## monoclinic TeSe5 (C2)
r2SCAN meta-GGA results
formation enthalpy: 0.00 eV atom⁻¹

## orthorhombic InNa5O4 (Pmmn)
HSE06, of the electrons alone, at long wavelengths results
optical anisotropy Δn: 0.037
real part of the refractive index: 1.646

## orthorhombic BeZn2O3 (Cmc2_1), (100) facet
r2SCAN+rVV10 results
surface energy per unit area: 1.46 J/m²

## monoclinic Zr2ON2 (C2/m), (401) facet
r2SCAN+rVV10 results
surface energy per unit area: 1.62 J/m²

## monoclinic Sc6TeSe2 (P2_1/c)
r2SCAN meta-GGA results
Drude plasma frequency calculated with r2SCAN: 1.58 eV
line resistivity at 8 nm linewidth and 300 K (square cross-section, r2SCAN): 196.8 μΩ-cm
phonon-limited resistivity at 77 K from the Ziman formula (r2SCAN): 34.30 μΩ-cm
electron mean free time in the Drude model at 300 K: 9.9 fs
temperature coefficient of the phonon-limited resistivity at 300 K in r2SCAN: 0.357 % per K
ratio of the largest to the smallest principal resistivity calculated with r2SCAN: 2.09

## MgZnTeSe (Pca21), temperature: 900, bands: hse06, carriers: electrons, doping: 19
derived from AMSET without the carriers' screening of phonons (r2SCAN's bands fitted to HSE06's, with spin-orbit coupling), and from the phonons' Boltzmann equation (r2SCAN) results
n-type zT_max at 900 K with κ_lat extrapolated from 300 K: 0.163

## tetragonal ZnAg2SiTe4 (I-4)
Boltzmann equation in r2SCAN+rVV10 results
relative coherence contribution to the lattice thermal conductivity at 300 K (BTE, r2SCAN): 8.00 %
κ_L anisotropy (max/min) at 300 K from the r²SCAN phonon BTE: 1.14
lattice thermal conductivity along the least conductive direction at 300 K (BTE, r2SCAN): 1.00 W/mK
average relative linewidth ⟨Γ/ω⟩ at 300 K from the r2SCAN phonon Boltzmann equation: 3.80 %
κ_l,avg (300 K, phonon BTE, r2SCAN): 1.10 W/mK

## tetragonal NbSiSb (P4/nmm)
r2SCAN meta-GGA results
width of the photon-energy range with indefinite permittivity: 0.00 eV
chroma: 6
L*: 75.5
a* (redness/greenness): 0.00
b* color value (+ yellow, − blue): -6
minimum principal-axis plasma energy ħω_p,min: 2.32 eV

## tetragonal HgCu2O4 (I4_1/a), (101) facet
r2SCAN meta-GGA results
remark: may be polar
surface energy per unit area: 1.32 J/m²

## Cd2Sn2Sb3P (C2), temperature: 300
Boltzmann equation in PET-MAD, on a structure that the potential relaxed and DFT didn't results
mean relative phonon linewidth at 300 K (BTE, machine-learning potential): 1.36 %
coherence (tunnelling) conductivity normalised to total κ_L at 300 K (BTE, MLIP force constants): 1.09 %
fractional four-phonon scattering rate Γ_4/Γ_tot of heat-carrying phonons at 300 K from the Boltzmann transport equation (BTE) using an ML interatomic potential: 12.8 %
mean free path above which phonons carry half of the heat at 300 K (Boltzmann transport, machine-learned potential): 188.9 nm

## MgHgSi2P4 (I-4)
r2SCANh results
theoretical band gap: 2.27 eV

## orthorhombic Hg5Ac2 (Ibam)
r2SCAN meta-GGA results
bulk modulus: 53 GPa